RPBE run on copper (Fm-3m), ordered Cr-for-Cu substitution (1 per 16 Cu sites), Cu15Cr (charge state 0, space group Im-3m) finished: lattice constant a_avg expressed for the parent unit cell = 3.694 Å
rev-vdW-DF2 run on hydroxylated (-111) surface of monoclinic HfO2 with 2.3 terminal OH/nm² and 2.3 bridging OH/nm², band of the symmetric C-H stretch of CH3 bonded to In (2 modes per cell) at the reacting site after the step O-H* + InMe3 → O-InMe2* + CH4, A_cell = 1.3 nm² (remark: such values missed their lab check in r2SCAN+rVV10; the product may have lower forms) finished: harmonic band position averaged over modes with intensities as weights = 2944 cm-1
ωB97M-V//ωB97X-D3(BJ) run on the gas-phase dissociative ionization e⁻ + Co(CO)2(NO)(SMe2) → Co(CO)2(SMe2) + NO⁺ + 2 e⁻ (remark: not checked against measurements; spin-contaminated) finished: thermochemical threshold Eth(0 K) = 11.03 eV
ωB97M-V/C-PCM//B3LYP-D4 run on the aqueous oxidation of the Ge-Ge bond of GeH(OH)2-GeH3 (a cluster model of germanium) by H2SO5, 3 further explicit waters, etchant at 1 mol/L, its parts already together, multistep oxidation (remark: this method missed its lab check) finished: G(reactant complex) − G(separated reactants) at 25 °C = 11.1 kJ mol⁻¹, activation free energy from the separated reactants to the first transition state (Ge–O bond formation) at 25 °C = 33.3 kJ mol⁻¹, free energy of intermediate 1 (adduct) at 25 °C with respect to the separated reactants = 22.2 kJ mol⁻¹, ΔG‡(TS2, H transfer) measured from the separated reactants at 25 °C = 23.0 kJ mol⁻¹, G(INT2, adduct) − G(separated reactants) at 25 °C = 25.0 kJ mol⁻¹, ΔGPC relative to isolated reactants (T = 25 °C) = -377.0 kJ mol⁻¹
LC-ωPBE-D3(BJ)/SMD//B3LYP-D4 run on aqueous reaction in which H2O2, its O-O bond kept, cleaves the Ge-O bond of Ge(OH)F2-OSiH3, a model cluster of the oxide of SiGe, 1 M etchant, 3 more waters treated explicitly, associative channel (remark: this method missed its lab check; no saddle was found, so a constrained structure stands in for it; in ωB97M-V/SMD it lies below a neighboring minimum, so is no barrier from that side) finished: activation free energy from the separated reactants to the first transition state (Ge–O bond formation) at 25 °C = 25.8 kJ mol⁻¹
LAK on r2SCAN geometries run on non-crystalline Ga-Zn oxide of metal composition Ga:Zn = 1:5, Zn atom (neighbours O at 1.92, 1.98, 2.02 and 2.06 Å; nearest metal Zn at 2.70 Å; 7.05 Å from the defect) at an O vacancy holding one H (charge 0; as H on metal; the missing O was bonded to 2 Ga and 1 Zn; nearest metals Ga at 1.9 Å, Ga at 2.1 Å, Zn at 2.5 Å, Zn at 2.8 Å and Zn at 2.8 Å) (remark: a learned potential made the glass; it may ionize in a larger cell; this form is never the stable one in HSE06) finished: l = 0 component of the spin population in the atom's PAW augmentation sphere = 0.002 electrons, l = 1 projected spin population in the atom's PAW augmentation sphere = 0.000 electrons, d-projected spin population within the atomic PAW sphere = 0.000 electrons
LAK ΔSCF on r2SCAN geometries run on amorphous In-Ga-Zn-O (In:Ga:Zn = 2:1:1), metal atom (of those within 4 Å) whose 1s level changes most at an O vacancy (charge +2) (remark: not checked against measurements; a learned potential made the glass; some sites aren't minima in HSE06; most sites include a lasting rearrangement of the glass) finished: 1σ spread of the Zn 2p core-level binding-energy shift over 12 sites where that atom is Zn = 0.28 eV
binary-encounter-Bethe (BEB) theory on Hartree-Fock orbitals with an ωB97M-V threshold run on gaseous Mg(allyl)2, name: bis(allyl)magnesium (remark: this method missed its lab check) finished: peak electron-impact TICS = 18.0 Å²
detailed balance with unit sticking on RPBE//rev-vdW-DF2 run on Cu(acac)2 adsorbed on Al-terminated θ-CuAl2(001), acac: acetylacetonate (remark: the same calculation in rev-vdW-DF2 missed its lab check on binding energies; the surface itself rearranges) finished: base-10 logarithm of the desorption rate constant in s⁻¹ at 200 °C = -3.3, base-10 logarithm of the desorption rate constant in s⁻¹ at 300 °C = 0.8, base-10 logarithm of the desorption rate constant in s⁻¹ at 400 °C = 3.6
optB86b-vdW run on AbC BcA-stacked SnSSe/ZrS2 heterobilayer with SnSSe on top, ordered S-Sn-Se from the bottom, registry given bottom first, anions in caps, strained to a shared lattice constant a (remark: not checked against measurements; sensitive to the choice of valence shells) finished: interlayer sliding energy measured from the AbC AbC registry = 19.73 meV per unit cell, interlayer spacing d (between the facing atomic planes) = 3.026 Å
HSE06 run on diamond (carbon), substitutional Mn dopant, charge +1, spin 1, about C3v symmetry, nucleus: C with 4 C at 1.53 to 1.55 Å, 3.91 Å from the atom with the most spin, mean of 12 alike finished: A_iso(¹³C) = -1.30 MHz, axial component b of the carbon-13 hyperfine tensor (A∥ = a + 2b) = -0.16 MHz, Voronoi spin population of the atom = -0.005 electrons, local p-channel spin population (PAW-sphere projection) = -0.004 electrons
RPBE//rev-vdW-DF2 run on the reaction AlH(CH3)2* → AlH(CH3)* + CH3* on Al-terminated Al3Ti(110) precovered with 10.0 Cl per nm², 1.4 nm² cell (remark: the surface itself rearranges; an adsorbed state may be short-lived; the layer has a lower arrangement that the search missed; may include a further rebuilding of the surface; only an estimate, as no saddle converged) finished: activation energy from the adsorbed reactant = 1.38 eV
DD-PBE0 on r2SCAN geometries run on nickel interstitial in amorphous Ta3N5, charge +3, Fermi level at the gap centre, ⟨lowest-energy site⟩ averaged over the simulation cells (remark: not checked against measurements; a learned potential made the glass) finished: formation energy with μ_Ni set to the energy of an isolated Ni atom = -4.41 eV
r2SCAN+rVV10 run on initially bare monoclinic ZrO2(-111), after adsorbing 10.5 HBr per nm², 1.33 nm² cell (remark: a rebuilt layer, which a real surface needn't reach; from a provisional projection) finished: mean ICOHP of the intact Zr–O back bonds before modification, for surface Zr bonded to 1 Br of the added atoms = -4.08 eV, average Zr-O back-bond ICOHP after surface modification (unbroken bonds, surface Zr with 1 added Br) = -4.10 eV
GGA-PBEsol run on C-substituted o-Hf0.5Zr0.5O2 (Pca2₁, polar) with C on 1.56% of anion sites and compensating vacancies on 1.56% of O sites, zero external stress, one Hf16Zr16CO62 SQS supercell, one domain, index 1 for the long axis and 3 for the polar axis, pointing along P relative to fluorite (remark: not checked against measurements) finished: piezoelectric coefficient d33 = -1.4 pm/V, piezoelectric coefficient d31 = -2.2 pm/V, piezoelectric coefficient d32 = -2.0 pm/V, piezoelectric coefficient d15 = -2.0 pm/V, piezoelectric coefficient d24 = 11.0 pm/V, d33,f (clamped film, along c) = -2.69 pm/V
ωB97M-V with measured sublimation enthalpies run on reaction Ni(acac)2(g) + 3 O2(g) → Ni(s) + 10 CO(g) + 7 H2(g), acac: acetylacetonate (remark: this method missed its lab check) finished: reaction enthalpy at 298 K = -3.34 eV
GGA-PBEsol run on Ca-Nb co-doped h-BN-like GaN (25% Ca, 12.5% Nb of cation sites), constrained to be planar, stress-free, Ga30Ca12Nb6N48 SQS supercell, one configuration (remark: not checked against measurements) finished: energy difference from the wurtzite phase, E − E_wurtzite = 189.6 meV per formula unit
HSE06 on r2SCAN geometries run on amorphous In-Ga oxide (In:Ga = 3:1), O atom (bonded to 3 In and 1 Ga at 1.97 to 2.32 Å), defect-free, quenched sample 6 (remark: such values missed their lab check; a learned potential made the glass) finished: NQCC C_Q for ¹⁷O = 2.52 MHz
HISS run on an As dangling bond (backed by one Al, one Ga and one In) near the interface of Al2O3 on As-terminated In0.5Ga0.5As(001), 1.0 Å into the In0.5Ga0.5As from interface 2, the lower As-terminated (001) face of In0.5Ga0.5As against Al2O3, total charge 0, reaction: As-H + NH3 → As-NH2 + H2 (remark: one path at one site in one model; an end point may not be fully relaxed; the path dips below its end; not checked against measurements) finished: ΔE_rxn = 1.62 eV
PBEsol (partly with r2SCAN force constants) + T-matrix and Boltzmann transport run on zinc-blende GeSi (F-43m), Au on Ge's site, ordered model, charge +1, no free-carrier scattering, 1e20 defects/cm³ (remark: the same calculation in r2SCAN missed its lab check on dopants that give free carriers; rough, as its electronic state depends on the k-points; the real, disordered material conducts heat much less well; the force constants are rough) finished: average phonon-defect relaxation rate 1/τ at 0.5 THz, mass mismatch only = 0.038 ns⁻¹, average phonon-defect relaxation rate 1/τ at 1 THz, mass mismatch only = 0.87 ns⁻¹, average phonon-defect relaxation rate 1/τ at 1.5 THz, mass mismatch only = 11 ns⁻¹, average phonon-defect relaxation rate 1/τ at 2 THz, mass mismatch only = 150 ns⁻¹, average phonon-defect relaxation rate 1/τ at 3 THz, mass mismatch only = 32 ns⁻¹, average phonon-defect relaxation rate 1/τ at 4 THz, mass mismatch only = 33 ns⁻¹
transition-state theory on r2SCAN+rVV10 run on isolated Pt atom adsorbed at the B-type ledge of Al(111) (triangular microfacet geometry) (remark: this method missed its lab check on barriers; the adatom is metastable, as it's lower once it enters or rearranges the surface; the prefactor is assumed, and may be tenfold off; only a scale, as the barrier is under 3 kT) finished: per-path rate constant for interlayer exchange down the step at 25 °C = 1.7e+11 s⁻¹, per-path rate constant for interlayer exchange down the step at 100 °C = 2.8e+11 s⁻¹, per-path rate constant for interlayer exchange down the step at 250 °C = 5e+11 s⁻¹, per-path rate constant for interlayer exchange down the step at 400 °C = 7e+11 s⁻¹
HISS run on beta-silicon nitride, Ta in an interstitial position, μ_tot(q = 0) = 1 μB, μ_tot(q = -1) = 0 μB, q = -1 in a metastable atomic configuration (remark: one charge is never the lowest (negative U); such values missed their lab check) finished: full width at half maximum of the emission band at 0 K for hole capture at charge -1 = 0.52 eV
r2SCAN+rVV10 run on 18.8 O per nm² adsorbed on Ge(100)-(2×1) with both atoms of every dimer singly capped by Cl, A = 1.28 nm² per surface cell (remark: a rebuilt layer, which a real surface needn't reach) finished: average Bader charge, before surface modification, on surface Ge atoms that receive 2 added O = 0.07 e, post-modification mean Bader charge of surface Ge bound to 2 added O = 1.29 e, avg. Ge-Ge back bond length, surface before modification, intact bonds, surface Ge with 2 added O = 2.458 Å, mean Ge–Ge back-bond length after modification, intact back bonds of surface Ge bonded to 2 added O = 2.437 Å
ωB97M-V/SMD//B3LYP-D4 run on third intermediate in the aqueous cleavage of the Si-N bond of Si(NH2)2(OH)-NHSiH3 (a cluster model of silicon nitride) by water, 2 further explicit waters, in pure water, associative path; at this point: adduct finished: Wiberg bond index (WBI) for the Si-N bond to the departing group = 0.38, IAO charge on the central Si atom = 1.75 e, IAO partial charge of the leaving nitrogen atom = -0.93 e